Simulation summary

| Formula | Symmetry | Case | Functional | Remark | Result | observed |
|---|---|---|---|---|---|---|
| KN₂O₂SF₅ | P2₁/m | P_{S} center, 1 of 4 replaced | PET-OMat-S+D3(BJ) (machine-learned potential) | - | substitution energy E_sub -4.4 eV | - |
| Sc₂Zr₂O₇ | C2/m | - | optB88-vdW | doubtful | hole effective mass m_h* harmonically averaged over directions 2.529 mₑ | - |
| LaRhGe₂ | Cmcm | (001) surface, t_film = 8.7 Å | HISS | - | N(E) within ~0.2 eV of E_F 0.419 states/eV per atom | - |
| GeSi₁₃ | C2 | neutral Ge_{Si} center (site 2 of 7), 56-atom cell, Ge-rich growth conditions | r²SCAN | doubtful: it includes the strain energy of another functional's geometry | E_form 0.1 eV | - |
| TaMnRuGa | F-43m | (110) surface, 4.3 Å film | HSE | doubtful | workfunction 4.4 eV | - |
| Sr₅Si₂As | I4/mcm | neutral Asᵢ center, 32-atom simulation cell | r2SCAN+SOC | - | N(E) within ~0.4 eV of E_F 0.252 states/eV per atom | - |
| TiS3 | P21/m | - | optB88-vdW | - | computed largest spacing between adjacent energy levels near the Fermi level 0.272 eV; computed electronic gap between occupied and empty levels 0.272 eV | band gap 1.3 eV |
| Mn₃Co₂Te₆ | R-3 | - | HSE | - | N(E) within ~0.4 eV of E_F 0.292 states/eV per atom; spin polarization P close to the Fermi level 76.31 %; max. atomic spin moment m_s 4.470 μ_B | - |